DFT results

vdW-DF-cx run on Fe (Fm-3m, No. 225) (remark: doubtful) finished: mean density of states in a window of roughly ±0.4 eV centred on E_F = 1.617 states/eV per atom
DFT (PBEsol) run on NbSi2 (P3212), neutral Si vacancy, 27-atom cell (remark: doubtful: the average over energy may be far from the value at the Fermi level itself, and can even change the other way) finished: mean density of states in a window of roughly ±0.4 eV centred on E_F = 0.356 states/eV per atom
DFT (PBE) run on NiCuZn2 (Pmmm, No. 47), substitutional Co impurity at the Cu site, under -2.4% of biaxial strain in the (010) plane ({001} on the underlying tetragonal axes), 25% Co (remark: doubtful: the average over energy may be far from the value at the Fermi level itself, and can even change the other way) finished: mean density of states in a window of roughly ±0.4 eV centred on E_F = 0.426 states/eV per atom
DFT-LDA run on ZrN (I4/mmm, No. 139), neutral native N interstitial, under -0.75% of biaxial strain in the (001) plane, 32-atom cell finished: mean density of states in a window of roughly ±0.4 eV centred on E_F = 0.313 states/eV per atom
r2SCAN meta-GGA run on Sr3VRuO7 (I4mm, No. 107), neutral native vanadium interstitial, 24-atom cell finished: mean density of states in a window of roughly ±0.4 eV centred on E_F = 0.385 states/eV per atom, spin polarisation near the Fermi level = 49.19 %, cell spin magnetic moment = 6.824 μB, largest single-site spin moment (m_max) = 1.650 μB
DFT-LDA run on 1T-PtSe2 (P-3m1), P substituting for Se, 1 in 18 (remark: doubtful) finished: mean density of states in a window of roughly ±0.4 eV centred on E_F = 0.264 states/eV per atom
r2SCAN meta-GGA run on SrGaAl2Si (P-3m1, No. 164), substitutional In impurity at the Ga site, 1 in 8 finished: mean density of states in a window of roughly ±0.4 eV centred on E_F = 0.288 states/eV per atom
r2SCAN+rVV10 run on TaMoS2Se2 (P-6m2, No. 187) (remark: doubtful) finished: mean density of states in a window of roughly ±0.4 eV centred on E_F = 0.371 states/eV per atom
DFT-LDA run on Y3Th (Pm-3m, No. 221) finished: mean density of states in a window of roughly ±0.4 eV centred on E_F = 1.558 states/eV per atom
DFT (PBE) run on Na2InAl (I-4m2, No. 119) finished: mean density of states in a window of roughly ±0.4 eV centred on E_F = 0.202 states/eV per atom
r2SCAN meta-GGA run on Ta (Im-3m) finished: mean density of states in a window of roughly ±0.4 eV centred on E_F = 1.245 states/eV per atom, isotropic shear modulus μ (Hill approximation) = 67.29 GPa, polycrystalline Young's modulus (Hill) = 181.8 GPa, elastic stiffness constant C11 = 277.3 GPa, elastic stiffness constant C12 = 165.6 GPa, elastic stiffness constant C44 = 76.20 GPa; vs measured: shear modulus 69 GPa (bcc (A2)), Young's modulus 186 GPa (bulk), C11 260.2 GPa (bcc, 298 K), C12 161.1 GPa (bcc, single crystal, 300 K), C44 82 GPa (bcc, 300 K, adiabatic)
DFT (PBEsol) run on NdBi2O4Br (P4/mmm, No. 123), substitutional Ge impurity at the Bi site, 1 in 8 finished: mean density of states in a window of roughly ±0.4 eV centred on E_F = 0.611 states/eV per atom, spin polarisation near the Fermi level = 99.12 %, cell spin magnetic moment = 10.99 μB, largest single-site spin moment (m_max) = 2.654 μB
DFT-LDA run on δ-Pd2Al3, neutral O interstitial defect, 30-atom cell finished: mean density of states in a window of roughly ±0.4 eV centred on E_F = 0.235 states/eV per atom
r2SCAN meta-GGA run on RuB2 (Pmmn), neutral H interstitial, 24-atom cell finished: mean density of states in a window of roughly ±0.4 eV centred on E_F = 0.267 states/eV per atom
DFT (PBE) run on Mg2CuZnO4 (Pmmm, No. 47) finished: mean density of states in a window of roughly ±0.4 eV centred on E_F = 0.325 states/eV per atom
LAK run on Ti5C2N3 (I4/mmm, No. 139) finished: mean density of states in a window of roughly ±0.4 eV centred on E_F = 0.328 states/eV per atom
PBE+D3 run on La3In8Pb (Pmmm, No. 47), substitutional Cd impurity at the In site (site 3 of 5), 6.25% Cd (remark: doubtful) finished: mean density of states in a window of roughly ±0.4 eV centred on E_F = 0.466 states/eV per atom
rev-vdW-DF2 run on tetragonal LaC2 (I4/mmm), N substituting for C, 1 in 16 finished: mean density of states in a window of roughly ±0.4 eV centred on E_F = 0.339 states/eV per atom
DFT (PBE) run on Si2CGe (Cm, No. 8) finished: mean density of states in a window of roughly ±0.4 eV centred on E_F = 0.115 states/eV per atom
DFT (PBEsol) run on ZrTiN2 (Pm), Mo substituting for Ti (site 1 of 3), 1 in 6 finished: mean density of states in a window of roughly ±0.4 eV centred on E_F = 0.402 states/eV per atom
r2SCAN meta-GGA run on InAlPSb (P3m1, No. 156), substitutional Mg impurity at the In site, 11.1% Mg finished: mean density of states in a window of roughly ±0.4 eV centred on E_F = 0.101 states/eV per atom
revTPSS run on SrAl4 (I4/mmm, No. 139), substitutional La impurity at the Sr site, 1 in 5 finished: mean density of states in a window of roughly ±0.4 eV centred on E_F = 0.330 states/eV per atom
r2SCAN meta-GGA run on SrAlGe (P-6m2, No. 187), neutral Al-on-Ge antisite, 24-atom cell finished: mean density of states in a window of roughly ±0.4 eV centred on E_F = 0.351 states/eV per atom
r2SCAN meta-GGA run on orthorhombic SrCuO2, substitutional Ba impurity at the Sr site, 1 in 8 finished: mean density of states in a window of roughly ±0.4 eV centred on E_F = 0.168 states/eV per atom